Calculated properties

[r2SCAN with HSE06 band edges] sapphire (Al₂O₃), Bi atom occupying an Al lattice site, at the chemical-potential limit giving the lowest formation energy, Δμ(Bi) = -1.77 eV, Δμ(Al) = -6.62 eV (elemental references) (remark: not checked against measurements): formation energy with Fermi level at valence band top (charge +2) = -0.98 eV, formation energy with Fermi level at valence band top (charge +1) = 1.39 eV, formation energy with Fermi level at valence band top (charge 0) = 4.27 eV, formation energy with Fermi level at valence band top (charge -1) = 11.48 eV, formation energy with Fermi level at valence band top (charge -2) = 18.99 eV, formation energy with Fermi level at valence band top (charge -3) = 27.86 eV